First-principles data

According to LDA, Pt2CuAl (P4/mmm, No. 123) (+3% uniaxial strain along [110], other dimensions held) has a mean nearest-neighbour distance of 2.643 Å, a shortest Pt–neighbor distance in the first coordination shell of 2.643 Å and a longest Pt bond length in the first coordination shell of 2.859 Å. At the PBE level, a sheet of WHfTe4 shows a mean nearest-neighbour distance of 2.788 Å, a vertical height h between the lowest and highest atoms of 3.850 Å, a length of lattice vector a of 3.690 Å, a cell parameter along the b axis of 6.443 Å and an average distance from the Hf site to its 6 nearest neighbors of 2.879 Å.